underdense amorphous InGaZnO₄ of density 4.75 g/cm³, O atom (bonded to 1 In, 1 Ga and 2 Zn; 3.95 Å from the defect) at interstitial H (charge +1; as a hydroxyl; nearest metals Zn at 2.5 Å, In at 2.6 Å, Zn at 2.6 Å, In at 2.8 Å and In at 3.0 Å) by DFT (r2SCAN) (remark: such values missed their lab check; a learned potential made the glass) → ¹⁷O quadrupolar coupling constant C_Q 2.68 MHz, quadrupolar asymmetry 0.40